Simulation summary

Task: estimate the r2SCAN result for hexagonal Sc3Zr3PdTe2 (P-62m, hexagonal).
Answer: Te-site V_zz -8.17 ×10²¹ V/m² and EFG asymmetry (Te) 0.00

Q: What does r2SCAN give for monoclinic Sr2Hf3O8 (C2/m, monoclinic)?
A: The Sr-site V_zz is -4.96 ×10²¹ V/m², the EFG asymmetry (Sr) is 0.12, the unsigned quadrupole coupling constant (QCC) of Sr is 36.6 MHz and the maximum strontium nuclear quadrupole resonance (NQR) frequency is 6.09 MHz.

Task: estimate the r2SCAN result for monoclinic Ba4Sn2O (P21/m, monoclinic).
Answer: O-site V_zz -0.69 ×10²¹ V/m², EFG asymmetry (O) 0.21, unsigned quadrupole coupling constant (QCC) of O 0.425 MHz and maximum oxygen nuclear quadrupole resonance (NQR) frequency 0.126 MHz

Q: What does r2SCAN give for tetragonal Mn2Fe3Ge (I41/amd, tetragonal)?
A: The Mn-site V_zz is -2.72 ×10²¹ V/m², the EFG asymmetry (Mn) is 0.09, the unsigned quadrupole coupling constant (QCC) of Mn is 21.7 MHz, the maximum manganese nuclear quadrupole resonance (NQR) frequency is 6.50 MHz, the Ge-site V_zz is 0.58 ×10²¹ V/m² and the EFG asymmetry (Ge) is 0.00.

Q: What does r²SCAN+U+rVV10 give for triclinic C14H28CoN2O12 (P-1, triclinic)?
A: The N-site V_zz is -7.58 ×10²¹ V/m², the EFG asymmetry (N) is 0.23, the unsigned quadrupole coupling constant (QCC) of N is 3.75 MHz, the maximum nitrogen nuclear quadrupole resonance (NQR) frequency is 3.03 MHz, the Co-site V_zz is -12.5 ×10²¹ V/m² and the EFG asymmetry (Co) is 0.22.

Q: What does r²SCAN+rVV10 give for CsPbRuBr6 (C2)?
A: The Pb-site V_zz is 11.1 ×10²¹ V/m², the EFG asymmetry (Pb) is 0.38, the Ru-site V_zz is -18.5 ×10²¹ V/m², the EFG asymmetry (Ru) is 0.11, the unsigned quadrupole coupling constant (QCC) of Ru is 206 MHz and the maximum ruthenium nuclear quadrupole resonance (NQR) frequency is 61.6 MHz.

Task: estimate the r²SCAN+rVV10 result for RbMnTe2 (I-4m2).
Answer: Rb-site V_zz -1.09 ×10²¹ V/m², EFG asymmetry (Rb) 0.00, unsigned quadrupole coupling constant (QCC) of Rb 3.50 MHz, maximum rubidium nuclear quadrupole resonance (NQR) frequency 1.75 MHz, Mn-site V_zz 0.87 ×10²¹ V/m² and EFG asymmetry (Mn) 0.00

Task: estimate the r2SCAN result for monoclinic Nb2W6Mo3 (C2/m, monoclinic).
Answer: Nb-site V_zz 2.89 ×10²¹ V/m², EFG asymmetry (Nb) 0.38, unsigned quadrupole coupling constant (QCC) of Nb 22.4 MHz and maximum niobium nuclear quadrupole resonance (NQR) frequency 3.69 MHz

Q: What does r2SCAN give for tetragonal La2Co3ZnGe4 (P-4m2, tetragonal)?
A: The La-site V_zz is 5.25 ×10²¹ V/m², the EFG asymmetry (La) is 0.68, the unsigned quadrupole coupling constant (QCC) of La is 26.2 MHz, the maximum lanthanum nuclear quadrupole resonance (NQR) frequency is 5.34 MHz, the Zn-site V_zz is -1.37 ×10²¹ V/m² and the EFG asymmetry (Zn) is 0.00.

Q: What does r2SCAN give for orthorhombic ordered ZnIn0.5Ga0.5 (Cmcm, orthorhombic)?
A: The Zn-site V_zz is -2.90 ×10²¹ V/m², the EFG asymmetry (Zn) is 0.11, the unsigned quadrupole coupling constant (QCC) of Zn is 8.55 MHz, the maximum zinc nuclear quadrupole resonance (NQR) frequency is 2.56 MHz, the In-site V_zz is 3.47 ×10²¹ V/m² and the EFG asymmetry (In) is 0.93.

Task: estimate the r2SCAN result for orthorhombic CoRuRh2 (Pmmm, orthorhombic).
Answer: Co-site V_zz -2.22 ×10²¹ V/m², EFG asymmetry (Co) 0.75, unsigned quadrupole coupling constant (QCC) of Co 22.5 MHz, maximum cobalt nuclear quadrupole resonance (NQR) frequency 4.54 MHz, Ru-site V_zz 1.29 ×10²¹ V/m² and EFG asymmetry (Ru) 0.32

Q: What does r²SCAN+U give for cubic Ba2NiRhO6 (Fm-3m, cubic)?
A: The Ba-site V_zz is 0.69 ×10²¹ V/m², the EFG asymmetry (Ba) is 0.00, the unsigned quadrupole coupling constant (QCC) of Ba is 3.93 MHz, the maximum barium nuclear quadrupole resonance (NQR) frequency is 1.96 MHz, the Ni-site V_zz is -0.12 ×10²¹ V/m² and the EFG asymmetry (Ni) is 0.00.

Task: estimate the r2SCAN result for monoclinic KY2OsO6 (P21/c, monoclinic).
Answer: K-site V_zz 6.01 ×10²¹ V/m², EFG asymmetry (K) 0.91, unsigned quadrupole coupling constant (QCC) of K 8.76 MHz, maximum potassium nuclear quadrupole resonance (NQR) frequency 4.94 MHz, Y-site V_zz 11.9 ×10²¹ V/m² and EFG asymmetry (Y) 0.71

Task: estimate the r²SCAN+rVV10 result for rhombohedral Sr2AsI (R-3m, rhombohedral).
Answer: Sr-site V_zz 3.26 ×10²¹ V/m², EFG asymmetry (Sr) 0.00, unsigned quadrupole coupling constant (QCC) of Sr 24.1 MHz, maximum strontium nuclear quadrupole resonance (NQR) frequency 4.01 MHz, As-site V_zz 3.64 ×10²¹ V/m² and EFG asymmetry (As) 0.00

Task: estimate the r2SCAN result for hexagonal YCuGa (P63/mmc, hexagonal).
Answer: Ga-site V_zz 11.8 ×10²¹ V/m², EFG asymmetry (Ga) 0.00, unsigned quadrupole coupling constant (QCC) of Ga 48.8 MHz and maximum gallium nuclear quadrupole resonance (NQR) frequency 24.4 MHz

Task: estimate the r²SCAN+U result for orthorhombic MnInF3 (Ama2, orthorhombic).
Answer: Mn-site V_zz 4.06 ×10²¹ V/m², EFG asymmetry (Mn) 0.81, unsigned quadrupole coupling constant (QCC) of Mn 32.4 MHz, maximum manganese nuclear quadrupole resonance (NQR) frequency 8.85 MHz, In-site V_zz -12.4 ×10²¹ V/m² and EFG asymmetry (In) 0.51

Q: What does r2SCAN give for CrNiP (Pnma)?
A: The Cr-site V_zz is -1.14 ×10²¹ V/m², the EFG asymmetry (Cr) is 0.14, the unsigned quadrupole coupling constant (QCC) of Cr is 4.13 MHz, the maximum chromium nuclear quadrupole resonance (NQR) frequency is 2.07 MHz, the Ni-site V_zz is 0.81 ×10²¹ V/m² and the EFG asymmetry (Ni) is 0.06.

Task: estimate the r2SCAN result for Fe4Co8GaSi3 (R-3m).
Answer: Ga-site V_zz 0.90 ×10²¹ V/m², EFG asymmetry (Ga) 0.00, unsigned quadrupole coupling constant (QCC) of Ga 3.73 MHz and maximum gallium nuclear quadrupole resonance (NQR) frequency 1.86 MHz

Task: estimate the r²SCAN+U result for tetragonal MnHfSnO6 (P42nm, tetragonal).
Answer: Mn-site V_zz 0.68 ×10²¹ V/m², EFG asymmetry (Mn) 0.45, unsigned quadrupole coupling constant (QCC) of Mn 5.40 MHz, maximum manganese nuclear quadrupole resonance (NQR) frequency 1.56 MHz, Hf-site V_zz 15.9 ×10²¹ V/m² and EFG asymmetry (Hf) 0.56

Task: estimate the r2SCAN result for Sr2Ir2CuSi3 (Amm2).
Answer: Cu-site V_zz 8.46 ×10²¹ V/m², EFG asymmetry (Cu) 0.54, unsigned quadrupole coupling constant (QCC) of Cu 45.0 MHz and maximum copper nuclear quadrupole resonance (NQR) frequency 23.6 MHz

Task: estimate the r2SCAN result for tetragonal Hf2Ni2Bi (P4/mbm, tetragonal).
Answer: Hf-site V_zz -22.1 ×10²¹ V/m², EFG asymmetry (Hf) 0.76, unsigned quadrupole coupling constant (QCC) of Hf 1800 MHz, maximum hafnium nuclear quadrupole resonance (NQR) frequency 362 MHz, Ni-site V_zz 3.77 ×10²¹ V/m² and EFG asymmetry (Ni) 0.39

Task: estimate the r²SCAN+rVV10 result for trigonal Cs3TlMg2I8 (P-3m1, trigonal).
Answer: Tl-site V_zz -4.46 ×10²¹ V/m², EFG asymmetry (Tl) 0.00, Mg-site V_zz -1.01 ×10²¹ V/m², EFG asymmetry (Mg) 0.00, unsigned quadrupole coupling constant (QCC) of Mg 4.88 MHz and maximum magnesium nuclear quadrupole resonance (NQR) frequency 1.46 MHz

Task: estimate the r²SCAN+rVV10 result for KGaSnTe3 (Cmcm).
Answer: K-site V_zz 0.28 ×10²¹ V/m², EFG asymmetry (K) 0.42, unsigned quadrupole coupling constant (QCC) of K 0.408 MHz, maximum potassium nuclear quadrupole resonance (NQR) frequency 0.210 MHz, Ga-site V_zz -5.29 ×10²¹ V/m² and EFG asymmetry (Ga) 0.49

Q: What does r2SCAN give for La2AgSi3 (Imm2)?
A: The Ag-site V_zz is 11.7 ×10²¹ V/m² and the EFG asymmetry (Ag) is 0.16.